DFT results

| Crystal | Space group | Functional | Remark | Result |
|---|---|---|---|---|
| MoCa₂Cl₆ | Pmm2 | r²SCAN+rVV10 | - | maximum local magnetic moment 0.71 μ_B; magnetic polarization J 0.00 T |
| SnCo₂Th | Fm3̄m | DFT (r2SCAN) | - | maximum local magnetic moment 1.36 μ_B; magnetic polarization J 0.33 T; abs(P(E_F)) 0.0 %; magnetic energy difference ΔE = E_other − E_FM (lowest-energy other order) 118 meV per magnetic atom |
| ReAg₂Br₆ | R3̄ | r²SCAN+rVV10 | - | maximum local magnetic moment 1.90 μ_B; magnetic polarization J 0.00 T; magnetic energy difference ΔE = E_other − E_FM (lowest-energy other order) -26 meV per magnetic atom |
| NiLiCs₂F₆ | C2/m | r²SCAN+U | the magnetic order is undecided | maximum local magnetic moment 0.89 μ_B; magnetic polarization J 0.07 T; magnetic energy difference ΔE = E_other − E_FM (lowest-energy other order) 0.0 meV per magnetic atom |
| RhFe₃O₆ | R3 | DFT (r2SCAN) | - | maximum local magnetic moment 3.75 μ_B; magnetic polarization J 0.57 T; magnetic energy difference ΔE = E_other − E_FM (lowest-energy other order) -223 meV per magnetic atom |
| Pd₂NpSi₂ | I4/mmm | DFT (r2SCAN) | - | maximum local magnetic moment 3.72 μ_B; magnetic polarization J 0.00 T; abs(P(E_F)) 0.0 %; magnetic energy difference ΔE = E_other − E_FM (lowest-energy other order) -27 meV per magnetic atom |
| V₃Mn₂O₈ | R3̄m | DFT (r2SCAN) | the magnetic order is undecided | maximum local magnetic moment 3.80 μ_B; magnetic polarization J 0.00 T; magnetic energy difference ΔE = E_other − E_FM (lowest-energy other order) -11 meV per magnetic atom |
| Cr₇Fe₃O₁₆ | Pm | r²SCAN+U | - | maximum local magnetic moment 3.83 μ_B; magnetic polarization J 0.17 T; abs(P(E_F)) 100 %; magnetic energy difference ΔE = E_other − E_FM (lowest-energy other order) -93 meV per magnetic atom |
| TlFeSe₂O₈ | P321 | r²SCAN+U | the magnetic order is undecided | maximum local magnetic moment 4.06 μ_B; magnetic polarization J 0.31 T; magnetic energy difference ΔE = E_other − E_FM (lowest-energy other order) 0.0 meV per magnetic atom |
| CuEuSeF | P4/nmm | DFT (r2SCAN) | the magnetic order is undecided | maximum local magnetic moment 6.73 μ_B; magnetic polarization J 1.15 T; magnetic energy difference ΔE = E_other − E_FM (lowest-energy other order) 0.0 meV per magnetic atom |
| CrMnGeO₆ | P4₂nm | r²SCAN+U | - | maximum local magnetic moment 2.59 μ_B; magnetic polarization J 0.00 T; magnetic energy difference ΔE = E_other − E_FM (lowest-energy other order) -7 meV per magnetic atom |
| Fe2Ru6AlSi3 | P4/mmm | DFT (r2SCAN) | - | maximum local magnetic moment 3.32 μ_B; magnetic polarization J 0.00 T; abs(P(E_F)) 0.0 %; magnetic energy difference ΔE = E_other − E_FM (lowest-energy other order) -28 meV per magnetic atom |
| GdK₂F₅ | I4mm | r²SCAN+rVV10 | - | maximum local magnetic moment 6.77 μ_B; magnetic polarization J 0.36 T; magnetic energy difference ΔE = E_other − E_FM (lowest-energy other order) 0.0 meV per magnetic atom |
| Y2CrVO6 | P21/c | DFT (PBE) | - | maximum local magnetic moment 2.29 μ_B; magnetic polarization J 0.00 T; magnetic energy difference ΔE = E_other − E_FM (lowest-energy other order) -21 meV per magnetic atom |
| Ni3TlPbS2 | R-3m | r²SCAN+rVV10 | the magnetic order is undecided | maximum local magnetic moment 0.18 μ_B; magnetic polarization J 0.06 T; abs(P(E_F)) 8 %; magnetic energy difference ΔE = E_other − E_FM (lowest-energy other order) 2 meV per magnetic atom |
| VCsOF₃ | P42₁2 | r²SCAN+rVV10 | - | maximum local magnetic moment 0.73 μ_B; magnetic polarization J 0.00 T; magnetic energy difference ΔE = E_other − E_FM (lowest-energy other order) -9.3 meV per magnetic atom |